DFT results

1. stannite Ag2CdGeSe4 (space group I-42m), Hg substituting for Ag, 1 in 8: rev-vdW-DF2 (remark: doubtful: it includes the strain energy of another functional's geometry) substitutional energy 0.35 eV
2. MnFe2Al (space group I4/mmm), substitutional Sn on the Al site (SnAl), substituted fraction x = 1/8: optPBE-vdW (remark: doubtful: it includes the strain energy of another functional's geometry) substitutional energy 1.69 eV
3. Sr4AuN2I (space group R-3m), substitutional Se on the I site (SeI), substituted fraction x = 1/4: r2SCAN substitutional energy 1.10 eV
4. In4Ga3Sb7 (space group I-4m2), substitutional Zn on the Ga site (ZnGa) (site 2 of 2), substituted fraction x = 1/6: vdW-DF2 (remark: doubtful: it includes the strain energy of another functional's geometry) substitutional energy 0.19 eV
5. RhTeBr (space group P3m1), Mn substituting for Rh, 1 in 9: HSE06 (remark: doubtful: it includes the strain energy of another functional's geometry) substitutional energy 0.14 eV
6. Sr3Au4Cu2 (space group C2/m), substitutional Ag on the Cu site (AgCu), substituted fraction x = 1/6: PBEsol substitutional energy -0.17 eV
7. Pd3AuSn2Sb6 (space group R-3), Cu substituting for Pd, 1 in 6: HSE06 substitutional energy 1.61 eV
8. SrCaIr2Si2 (space group P4mm), Ni substituting for Ir, 1 in 8: r2SCAN substitutional energy 1.02 eV